With rev-vdW-DF2//r²SCAN+rVV10, we obtain for the reaction Ru(CO)3(tmm·H)* + H2 → RuH(CO)3* + tmm·H2 on a-TiO2 with chemisorbed Ru(CO)3(tmm·H) (OH: 4.1 nm⁻², bound through O, formed from Ru(tmm)(CO)3 + O-H*) (1.46 nm² cell) (remark: not checked against measurements; one patch of a glass that a learned potential made) a reaction barrier from the adsorbed state of 1.30 eV, a saddle-point energy relative to the isolated reactants of 1.25 eV, a final-state energy with products adsorbed, relative to reactants at infinite separation of -0.61 eV, a reaction energy to the fully separated products, referenced to the separated reactants of 0.90 eV, an energy of the separated products relative to the separated reactants, with surface annealing of 0.34 eV and a byproduct desorption energy, E_des of 1.51 eV.
With r²SCAN with HSE06 band edges, we obtain for N in an interstitial position in CuAu-ordered GaAlAs2 in No. 115 (an ordered alloy, with the pure elements as reservoirs) (remark: a lower state may be missing; not checked against measurements) a defect formation energy at mid-gap of 1.77 eV and an equilibrium charge state for a mid-gap Fermi level of 0.00 e.
Calculations on the removal of one surface atom as TiCl4(g) on rearranged form of bare C54-TiSi2(001), after adsorbing 11.5 Cl per nm² (1.57 nm² cell) with r²SCAN+rVV10 (remark: not checked against measurements; a rebuilt layer, which a real surface needn't reach; an upper bound) yield a lowest removal energy found among the sites, with any ligands supplied by the surface of 0.59 eV.
With HSE06-D3(BJ)//r²SCAN+rVV10, we obtain for the etch step (*Si)2(*SiH)SiF + HCl(g) → (*Si)2SiClF + *SiH2 (HCl breaking the Si-Si dimer bond) on silicon (100)-(2×1) with a single hydrogen on each dimer atom (1.18 nm² cell) (remark: not checked against measurements) a pre-reaction adsorption energy, negative for a bound state of -0.25 eV and a reaction energy relative to the separated reactants of -1.06 eV.
With harmonic transition-state theory on r²SCAN+rVV10//rev-vdW-DF2, we obtain for the reaction Ti(CH3CH(CH3)O)3(NH)* → Ti(CH3CH(CH3)O)3N* + H* on N/Ti-terminated TiN(100) (remark: the same calculation in rev-vdW-DF2 missed its lab check on barriers) a log10 of the forward rate constant in s⁻¹ at 200 °C of -2.2, a log10 of the forward rate constant in s⁻¹ at 300 °C of 0.4, a log10 of the forward rate constant in s⁻¹ at 400 °C of 2.3 and a log10(k_rev/s⁻¹) at 300 °C, per site at unit coverages of 6.8.
Calculations on H interstitial in amorphous Ga-Zn-O (Ga:Zn = 5:1) (charge -1, as a hydroxyl whose O is bonded to Ga at 1.96 Å, Ga at 2.04 Å, with the next O 1.94 Å from H) with DFT-r2SCAN (remark: a learned potential made the glass; this method's wavenumbers just missed their lab check) yield a harmonic wavenumber of the O–H stretching mode of 3676 cm⁻¹, an O-H bond length of 0.966 angstrom and a net charge on H by Bader partitioning of 0.58 e.
With LAK on r²SCAN geometries, we obtain for an O atom (bonded to 2 In and 2 Zn; 3.17 Å from the defect) at an O vacancy holding one H (charge +1; as H on metal; the missing O was bonded to 2 In and 2 Zn; nearest metals Zn at 2.0 Å, In at 2.2 Å, In at 2.2 Å, Zn at 2.5 Å and Zn at 3.5 Å) in amorphous In-Ga-Zn-O (In:Ga:Zn = 2:1:1) (remark: such values missed their lab check; a learned potential made the glass) a ¹⁷O quadrupolar coupling constant C_Q of 1.12 MHz.
Calculations on the reaction RuCpEt(CO)2 → C9H9O2Ru* + H* (by C-H scission; RuCpEt(CO)2 = dicarbonyl(cyclopentadienyl)(ethyl)ruthenium) at a full inhibitor layer of (dimethylamino)trimethylsilane (bound by SiMe3(NMe2) → SiC5H14N* + ½ H2; 1.9 per nm²) on bare Ru(0001) (1.57 nm² cell) with rev-vdW-DF2//r²SCAN+rVV10 (remark: not checked against measurements; an unconfirmed saddle; the inhibitors move aside, over an unknown barrier) yield a saddle-point energy relative to the isolated reactants of 0.56 eV, a reaction barrier from the adsorbed state of 1.02 eV and a change in transition-state energy on inhibition, inhibited minus uninhibited, most favourable site on each surface of 3.08 eV.